DFT results

r2SCAN+rVV10 run on I-terminated Ge(100)-(2×1) (one I per dimer atom), etch step (*Ge)2(*GeI)GeI + I2(g) → (*Ge)(*GeI)GeI2 + *GeI (I2 breaking the Ge-Ge back bond), 1.28 nm² slab model finished: length of the new Ge-I bond in the product (shorter of two) = 2.59 Å, length of the new Ge-I bond in the product (longer of two) = 2.59 Å